DFT results

K5CuBi2 (R-3m) | DFT-HSE06 | volume 38.3 Å³/atom
Ni2MnFe intermetallic (#5) | DFT-r2SCAN (remark: doubtful) | volume 11.9 Å³/atom
rubidium technetium oxide (Rb3TcO4) (#121) | DFT-r2SCAN | volume 21.0 Å³/atom
NbMoW4CN5 (Pm) | DFT-PBEsol | volume 10.2 Å³/atom
EuZnIn (Imm2) | DFT-r2SCAN | volume 25.1 Å³/atom
indium copper antimonide (InCuSb) (#216) | DFT-r2SCAN | volume 22.2 Å³/atom
pyrochlore iridate Y2Ir2O7 | r2SCAN-L | volume 12.1 Å³/atom
Mg2GaAl2 (P2/m) | DFT-r2SCAN | volume 18.4 Å³/atom
lanthanum iridium rhodium oxide (La6IrRhO14) (#12) | DFT-r2SCAN (remark: doubtful) | volume 14.5 Å³/atom
Ba2Zn4Si3GeO14 (#6) | DFT-r2SCAN | volume 14.3 Å³/atom
cesium manganese iodide (Cs2MnI6) (#225) | DFT-r2SCAN | volume 42.6 Å³/atom
Ti2Ga5 intermetallic (#127) | DFT-r2SCAN | volume 16.4 Å³/atom
NiPd2Cd4 (I4/mmm) | DFT-PBEsol | volume 16.6 Å³/atom
Ir5Pt (P4/mmm) | PET-MAD-S 1.6 (machine-learned potential) | volume 14.4 Å³/atom
CaSb2F12 (#5) | r2SCAN+D3(BJ) | volume 14.4 Å³/atom
Sc3BiC (R-3m) | DFT-HSE06 | volume 18.8 Å³/atom